Calculated properties

Crystal & Symmetry & System & Functional & Remark & Result \\
\hline
orthorhombic Ti2Cr & Cmcm & (001) in-plane biaxial strain of -1% & HSE06 & - & density of states within about 0.2 eV of the Fermi energy 0.835 states/eV per atom; energy difference ΔE with respect to the unstrained lattice 2.486 meV atom⁻¹; half-trace of the in-plane stress tensor (compression negative) -2.721 GPa \\
monoclinic Ga2BN2Sb & Cm & - & PBEsol & - & density of states within about 0.2 eV of the Fermi energy 0.145 states/eV per atom \\
trigonal ZrPt2S2Te4 & P3m1 & under 0.5 GPa & r²SCAN & - & density of states within about 0.2 eV of the Fermi energy 0.387 states/eV per atom \\
La2Ru4ZnGe3 & P-4m2 & - & HSE06 & - & density of states within about 0.2 eV of the Fermi energy 0.296 states/eV per atom \\
trigonal HfTaGaC & P-3m1 & (11-20) in-plane biaxial strain of +0.5% & r2SCAN+SOC & - & density of states within about 0.2 eV of the Fermi energy 0.287 states/eV per atom; energy difference ΔE with respect to the unstrained lattice 0.834 meV atom⁻¹; half-trace of the in-plane stress tensor (compression negative) 1.804 GPa \\
tetragonal Ti2NbAu & P4/mmm & - & LDA & - & density of states within about 0.2 eV of the Fermi energy 1.120 states/eV per atom; avg. Fermi velocity v_F 3.113 10⁵ m/s \\
cubic YZrZn4 & F-43m & at the lattice parameters of YZrAl4 & LDA & - & density of states within about 0.2 eV of the Fermi energy 1.268 states/eV per atom \\
monoclinic In3GaP2Sb2 & C2/m & at the lattice parameters of In3GaAs2Sb2 & PBEsol & - & density of states within about 0.2 eV of the Fermi energy 0.442 states/eV per atom \\
tetragonal IrIn6 & P4/mmm & - & mBEEF & doubtful & density of states within about 0.2 eV of the Fermi energy 0.470 states/eV per atom \\
hexagonal LuHfN & P-6m2 & at the lattice parameters of ScHfN & HSE06 & - & density of states within about 0.2 eV of the Fermi energy 0.243 states/eV per atom \\
tetragonal TaPd2Zn & P4/mmm & - & HISS & - & density of states within about 0.2 eV of the Fermi energy 0.366 states/eV per atom \\
tetragonal CaCuO2 & P4/mmm & (110) in-plane biaxial strain of +1.6% & MS2 & - & density of states within about 0.2 eV of the Fermi energy 0.173 states/eV per atom; avg. Fermi velocity v_F 6.847 10⁵ m/s; energy difference ΔE with respect to the unstrained lattice 5.172 meV atom⁻¹; half-trace of the in-plane stress tensor (compression negative) 4.485 GPa \\